Computed values

r²SCAN+rVV10 run on C14H10O2 (space group P-1) finished: hole eff. mass (15° from [011]) = 5.7 mₑ, hole eff. mass (13° from [01−1]) = 10 mₑ
r²SCAN run on LaScSi4 (space group Pbam) finished: La 5d partial density of states at the Fermi level per eV per La atom = 0.35, La 4f partial density of states at the Fermi level per eV per La atom = 0.13, Sc 3d partial density of states at the Fermi level per eV per Sc atom = 0.41, Si 3p partial density of states at the Fermi level per eV per Si atom = 0.18
r²SCAN run on orthorhombic Ni5Ge (space group Cmmm) finished: relative change in magnetic moment per unit volumetric strain, (dM/M)/(dV/V) = 1.75, modulus of hydrostatic compression = 211 GPa
r²SCAN+U run on CrTiF6 (space group C2/m) finished: μ0M = 0.44 T